Computed values

Al₈SbAs₇ in F4̄3m, #216, tungsten at the aluminum position, ordered alloy, 16e, local environment 3As+1Sb, average bond 2.49 Å / DFT-r2SCAN / Bader charge on W for defect charge state q = +1 0.88 e / Bader charge on W for defect charge state q = 0 0.77 e